DFT results

ZnGaInO$_4$ (#10), tin–zinc defect pair (SnGa–ZnGa), ordered-cation model, N↑ − N↓ equivalent to 1 μB at q = +1 and 0 μB at q = 0 by HSE06 + one-dimensional multiphonon theory (remark: from an extrapolated curve; such values missed their lab check badly, and real capture can be far faster) → σ$_p$(T = 300 K) for direct multiphonon capture of a hole at a defect of charge 0 2.1e-15 cm², σ$_p$(T = 150 K) for direct multiphonon capture of a hole at a defect of charge 0 7.2e-16 cm², σ$_p$(T = 450 K) for direct multiphonon capture of a hole at a defect of charge 0 3.6e-15 cm², direct multiphonon rate coefficient for hole capture at T = 300 K into the defect with initial charge q = 0 1.7e-08 cm³/s, apparent activation energy E$_σ$ for hole capture at charge 0, from the cross-section near 300 K 0.04 eV
alpha-Al$_2$O$_3$, interstitial iron atom (Fe$_\text{i}$), total magnetic moment 0 μB for q = +2 and 1 μB for q = +1, metastable configuration at q = +1 by HSE06 + one-dimensional multiphonon theory (remark: the spin is unsure; a lower electronic state was found; from an extrapolated curve; other routes probably dominate; depends on where the coupling is taken; such values missed their lab check badly, and real capture can be far faster) → direct non-radiative multiphonon capture cross-section for electrons at 300 K, defect initially in charge state +2 2.2e-16 cm², direct non-radiative multiphonon capture cross-section for electrons at 150 K, defect initially in charge state +2 3.2e-16 cm², direct non-radiative multiphonon capture cross-section for electrons at 450 K, defect initially in charge state +2 2.6e-16 cm², electron capture coefficient C$_n$ at 300 K by direct multiphonon capture, initial charge state +2 4.1e-09 cm³/s, E$_σ$ for electron capture near 300 K, initial charge state q = +2 0.00 eV